According to PW91, MgY2GeSb (Pmc2_1, no. 26) (remark: doubtful: it includes the strain energy of another functional's geometry) has an E_mix (ref. MgY2Ge2 and MgY2Sb2, both P4/mbm) of 60.01 meV/atom.